Calculated properties

r²SCAN-D4/SMD//B3LYP-D4 run on the aqueous cleavage of the Si-H bond of Si(OSiH3)(SiH3)(OH)-H (a cluster model of silicon with oxygen) by OH⁻, 3 further explicit waters, etchant at 1 mol/L, an alternative to the lowest path found, associative path (remark: this method missed its lab check) finished: ΔG‡ at 25 °C (maximum rise in G from the reactants or any prior minimum) = 40.3 kJ/mol
LC-ωPBE-D3(BJ)/SMD//B3LYP-D4 run on H₂SO₄-induced splitting of the Si–N bond in a water-solvated silicon nitride cluster (Si(OH)₃-NHSiH₃), 1 M pre-complexed etchant, +3 explicit H2O, associative route (remark: this method missed its lab check; ωB97M-V's Si-N barriers are far below those from measured etch rates) finished: ΔG‡ at 25 °C (maximum rise in G from the reactants or any prior minimum) = 29.6 kJ/mol, common logarithm of the transition-state theory (TST) rate per bond per second with 1 molar pre-associated etchant at 25 °C = 7.6
ωB97M-V/C-PCM//B3LYP-D4 run on Si–H oxidation reaction between SiF₃-H and CH3C(O)OOH in water, stepwise oxidation mechanism, 3 additional explicit waters, etchant concentration 1 mol/L (remark: this method missed its lab check; B3LYP-D4 and ωB97M-V disagree, so the saddle may be misplaced; probably too high, as this functional overestimates saddles with a long O-O bond) finished: ΔG‡ at 25 °C (maximum rise in G from the reactants or any prior minimum) = 85.4 kJ/mol, log10(k_Eyring/s⁻¹) per bond at 25 °C with 1 mol/L etchant = -2.2
r²SCAN-D4/SMD//B3LYP-D4 run on Si nitride Si-N bond cleavage by HF₂⁻ (Si(NH₂)₂(OH)-NH₂ cluster, aqueous phase), 3 additional explicit waters, etchant concentration 1 mol/L, associative mechanism, alternative to the lowest-energy path located (remark: this method missed its lab check; ωB97M-V's Si-N barriers are far below those from measured etch rates) finished: ΔG‡ at 25 °C (maximum rise in G from the reactants or any prior minimum) = 27.8 kJ/mol
ωB97M-V/SMD//B3LYP-D4 run on aqueous cleavage of the Si-F bond of Si(OH)3-F by HO2⁻ (keeping its O-O bond), 3 additional explicit H₂O, etchant at 1 mol L⁻¹, associative reaction path (remark: this method missed its lab check) finished: ΔG‡ at 25 °C (maximum rise in G from the reactants or any prior minimum) = 31.0 kJ/mol, log10(k_Eyring/s⁻¹) per bond at 25 °C with 1 mol/L etchant = 7.4
ωB97M-V/SMD//B3LYP-D4 run on bond-breaking attack of water aided by F⁻ on the Si–Si bond of the Si model cluster SiH₂(SiH₃)-SiH₃ in aqueous solution, microsolvated by 3 additional H2O, c(etchant) = 1 mol/L, direct path without an adduct (remark: this method missed its lab check; rough, as its top isn't a saddle) finished: ΔG‡ at 25 °C (maximum rise in G from the reactants or any prior minimum) = 109.6 kJ/mol, log10(k_Eyring/s⁻¹) per bond at 25 °C with 1 mol/L etchant = -6.4, base-10 logarithm of the second-order rate constant per bond in L/(mol·s) from the Eyring equation at 25 °C and infinite dilution = -6.4
ωB97M-V/C-PCM//B3LYP-D4 run on wet-etch step in which aqueous HF₂⁻ cleaves Ge(OH)₃-Cl at the Ge-Cl bond, 3 additional explicit H₂O, etchant at 1 mol L⁻¹, associative reaction path (remark: this method missed its lab check) finished: ΔG‡ at 25 °C (maximum rise in G from the reactants or any prior minimum) = 10.0 kJ/mol, log10(k_Eyring/s⁻¹) per bond at 25 °C with 1 mol/L etchant = 11.0
ωB97M-V/SMD//B3LYP-D4 run on the aqueous cleavage of the Si-O bond of Si(OH)F2-OSiH3 (a cluster model of SiO2) by water (helped by ethylenediamine), 3 further explicit waters, etchant at 1 mol/L, associative path (remark: this method missed its lab check) finished: Gibbs free energy barrier at 25 °C (largest rise from the reactants or any preceding minimum, including off-path minima) = 49.5 kJ/mol, log10(k_Eyring/s⁻¹) per bond at 25 °C with 1 mol/L etchant = 4.1
ωB97M-V/C-PCM//B3LYP-D4 run on F⁻-induced Si–N bond scission in Si(NH₂)₂(OH)-NHSiH₃ (a cluster representing silicon nitride) in water, 3 additional explicit H₂O, etchant at 1 mol L⁻¹, associative reaction path (remark: this method missed its lab check; ωB97M-V's Si-N barriers are far below those from measured etch rates) finished: ΔG‡ at 25 °C (maximum rise in G from the reactants or any prior minimum) = 74.9 kJ/mol, log10(k_Eyring/s⁻¹) per bond at 25 °C with 1 mol/L etchant = -0.3
ωB97M-V/C-PCM//B3LYP-D4 run on aqueous cleavage of the Ge-H bond of GeH(GeH3)2-H (a cluster model of germanium) by HO2⁻ (keeping its O-O bond), microsolvated by 3 additional H2O, c(etchant) = 1 mol/L, direct path without an adduct (remark: this method missed its lab check; ωB97M-V's barriers for Ge and SiGe are far above those from measured etch rates) finished: ΔG‡ at 25 °C (maximum rise in G from the reactants or any prior minimum) = 124.7 kJ/mol, log10(k_Eyring/s⁻¹) per bond at 25 °C with 1 mol/L etchant = -9.1
ωB97M-V/SMD//B3LYP-D4 run on cleavage of the Si–F bond in Si(SiH₃)₃–F (a cluster model of halogen-etched silicon) by H₃PO₄ in aqueous solution, 3 additional explicit H₂O, etchant at 1 mol L⁻¹, associative reaction path (remark: this method missed its lab check) finished: ΔG‡ at 25 °C (maximum rise in G from the reactants or any prior minimum) = 61.3 kJ/mol, log10(k_Eyring/s⁻¹) per bond at 25 °C with 1 mol/L etchant = 2.0, base-10 logarithm of the second-order rate constant per bond in L/(mol·s) from the Eyring equation at 25 °C and infinite dilution = 2.0
r²SCAN-D4/SMD//B3LYP-D4 run on breaking of the Al-Sb bond in a cluster model of AlSb, Al(OH)₂(H₂O)-SbH₂, on reaction with HBr in the aqueous phase, 1 mol dm⁻³ preassociated etchant, 3 further water molecules treated explicitly, direct adduct-free route, not the lowest-lying one located (remark: this method missed its lab check; the metal has fewer neighbors than in many solids, so may react far more easily than its film; the metal may hold too few waters; ωB97M-V's barriers on metals are below measured ones) finished: ΔG‡ at 25 °C (maximum rise in G from the reactants or any prior minimum) = 48.7 kJ/mol